Simulation summary

Crystal & Symmetry & System & Functional & Remark & Result \\
\hline
a-SiO₂ (1 OH : 6 Si) with a single Y interstitial & - & q = 0, ensemble mean over amorphous models, lowest-energy site in each & HSE06 on r2SCAN geometries & not checked against measurements; the glass is a bond-switching model & formation energy with μ_Y set to the energy of an isolated Y atom -5.09 eV \\
a shorted capacitor of polar (Pca21) Hf0.5Zr0.5O2 (001) between N-ended TiN(111) electrodes & - & 8 cation planes thick, ordered alloy, rock-salt TiN strained to fit the film, abrupt single-domain model, polarization counted from cubic fluorite, with 1/2 O removed for each outermost cation at its top interface & TASK on r2SCAN+rVV10 geometries & not checked against measurements; an electrode reconstructed; such voltages were far off in lab checks, mostly with the wrong sign & Vbi at D = 0 (top electron barrier minus bottom) -0.77 V \\
Mo–O bond cleavage in MoO₂(OH)-OMoO₂OH (a cluster model of MoO₃) by F⁻ in aqueous solution & - & 1 M etchant, 6 more waters treated explicitly, bond from the metal to the incoming group forms first & ωB97M-V/C-PCM//B3LYP-D4 & this method missed its lab check; the change with temperature is unreliable; rough, as its top isn't a saddle; the metal has fewer neighbors than in many solids, so may react far more easily than its film; the metal may hold too few waters; ωB97M-V's barriers on metals are below measured ones; forms with a further bridge, which can be much lower, were left out & per-bond log10 TST rate (rate in s⁻¹) for 1 M etchant at T = 80 °C 4.2 \\
α-Al₂O₃(0001) (hydroxylated, bridging OH: 15.3 nm⁻²) & - & band of the rock of CH3 bonded to Si (mixed with the antisymmetric Si-C stretch of CH3 bonded to Si; the 3rd highest in wavenumber of 3 such; 2 modes per cell) at the reacting site before the step O-SiMe3* + AlMe3 → O-AlMe2* + SiMe4 (earlier: SiMe3(NMe2) binds at O-H and loses NMe2 as HNMe2), computational cell 1.4 nm² in area & r2SCAN+rVV10 & - & relative contribution of the named vibration to the band 48 % \\
perovskite SrZrO₃:N,F (1 N_O + 1 F_O per 8 f.u.) & - & stress-free P1 cell, most stable ordering found, pseudocubic frame with a ≤ b ≤ c & PBEsol on r2SCAN+rVV10 geometries & not checked against measurements & mean O Born charge Z* parallel to a -2.86 e; site-averaged b-axis Born effective charge of oxygen -2.88 e; mean O Born charge Z* parallel to the c axis -2.63 e; mean N Born charge Z* parallel to a -1.94 e; site-averaged b-axis Born effective charge of nitrogen -1.95 e; mean N Born charge Z* parallel to the c axis -5.19 e \\
HfSiO4 & I41/amd & Ni on Si's site & DD-RSH-CAM & the carriers may be the host's own; a charge may not be stable; this method missed its lab check & highest stable charge q 2 e \\
zinc-blende ZnSe & - & Al on the Zn site neighboring In on the Zn site, charge 0, Cs symmetry, atom: the defect's Al, with 4 Se and 1 In as neighbours & r²SCAN & - & highest single-atom vibrational wavenumber with all other atoms frozen 307 cm-1; Einstein wavenumber along the intermediate principal axis (all other atoms fixed) 299 cm-1; lowest principal Einstein frequency of the atom with the rest of the lattice held fixed 245 cm-1 \\
reaction of the HF₂⁻ anion with Si(GeH₃)(OH)₂–GeH₃ (model compound for SiGe) that cleaves the Si–Ge linkage in water & - & plus 2 explicit H2O, etchant conc. 1 M, proceeding associatively & ωB97M-V/SMD//B3LYP-D4 & this method missed its lab check & Gibbs free energy of the reactant complex relative to the separated reactants at 25 °C 15.5 kJ/mol; first transition-state free energy referenced to the reactants at infinite separation (silicon–fluorine bond formation, 25 °C) 46.6 kJ/mol; relative free energy ΔG of the adduct IM1 at 25 °C (separated reactants taken as zero) 28.1 kJ/mol; G_rel(TS2) at 25 °C (Si–Ge bond rupture, isolated reactants = 0) 35.8 kJ/mol; ΔG(IM2) relative to isolated reactants (bond cleaved, new group on central atom, T = 25 °C) 12.0 kJ/mol; ΔG(TS3, 3 H transfers) vs. separated reactants at 25 °C 22.7 kJ/mol \\